First-principles data

cubic cadmium selenide (CdSe) (Fm-3m) / HSE06 + SOC / thermoelectric power of the undoped crystal at 300 K -137 μV K⁻¹ / thermoelectric power of the undoped crystal at 600 K -49 μV K⁻¹ / thermoelectric power of the undoped crystal at 900 K -26 μV K⁻¹
CoSbS (Pbca) / r2SCAN + SOC (remark: The undoped crystal's own electrons and holes change the coefficient by 10 μV/K or more up to 10¹⁹ per cm³ at 600 K and up to 10²⁰ at 900 K, and the second set's often at heavier doping and lower temperature too. Those values, of which some even have their sign reversed, hang on the gap, and on giving electrons and holes the same relaxation time. r2SCAN usually makes a gap too narrow. HSE06 gives these bands a gap of 1.32 eV) / thermoelectric power of the undoped crystal at 300 K 188 μV K⁻¹ / thermoelectric power of the undoped crystal at 600 K -7 μV K⁻¹ / thermoelectric power of the undoped crystal at 900 K -50 μV K⁻¹
rhombohedral silver orthotellurate (Ag<sub>6</sub>TeO<sub>6</sub>) (R-3) / HSE06 + SOC / thermoelectric power of the undoped crystal at 900 K -435 μV K⁻¹
cubic strontium disilicide (SrSi<sub>2</sub>) (P4<sub>3</sub>32) / r2SCAN + SOC (remark: The undoped crystal's own electrons and holes change the coefficient by 10 μV/K or more up to 10²⁰ per cm³ at 300 K, up to 10²⁰ at 600 K and up to 10²⁰ at 900 K, and the second set's often at heavier doping and lower temperature too. Those values hang on the overlap, and on giving electrons and holes the same relaxation time. r2SCAN can close a real gap. HSE06 gives these bands a gap of 0.05 eV) / thermoelectric power of the undoped crystal at 300 K 44 μV K⁻¹ / thermoelectric power of the undoped crystal at 600 K 62 μV K⁻¹ / thermoelectric power of the undoped crystal at 900 K 62 μV K⁻¹